First-principles data

Task: estimate the GW (G0W0 from PBE) result for 4H-CSi (at 3 GPa).
Answer: calculated bandgap 3.13 eV
In the lab, CSi (4H, P63mc) at ambient pressure shows a band gap of 3.2 eV (298 K).

Task: estimate the PBE result for CNb2Si in Pmmn, #59.
Answer: atomic volume 14.3 Å³ per atom